First-principles data

Within optB88-vdW//rev-vdW-DF2, *RuCl4 + *AlCl2 → *AlCl3 + *RuCl3 on the mixed Al/Ru-terminated RuAl(110) surface (remark: the same calculation in rev-vdW-DF2 missed its lab check; close to its periodic image, so may depend on the cell's size; the saddle is only one stage's, and another may be higher; DFT didn't follow the whole path) is found to have an activation barrier with respect to the separately adsorbed reactants of 0.74 eV.

the reaction Ru(cymene)(chd)* + O* → Ru(cyclo[C(C(CH3)2)CHCHC(CH3)CHCH])(chd)* + OH* on Ru(0001) precovered with 7.5 O per nm² (1.59 nm² cell, chd: 1,3-cyclohexadiene, cymene: p-cymene) was studied in RPBE//rev-vdW-DF2 (remark: includes a transfer of charge that depends on the cell, and is probably overstated), where its activation barrier with respect to the separately adsorbed reactants equals 1.06 eV.

the CHCHO* + O* → CHCO* + OH* step on the (100) surface of Ir was studied in RPBE//rev-vdW-DF2 (remark: a much lower path may exist), where its activation barrier with respect to the separately adsorbed reactants equals 1.16 eV.

the surface reaction H2O(ads) + F(ads) → HF(ads) + OH(ads) on Mo(321) bearing 10.8 preadsorbed F per nm² (1.11 nm² surface supercell) was studied in optB88-vdW//rev-vdW-DF2 (remark: the same calculation in rev-vdW-DF2 missed its lab check on clean surfaces' barriers), where its activation barrier with respect to the separately adsorbed reactants equals 0.31 eV and its reverse E_a relative to isolated adsorbed products equals 0.38 eV.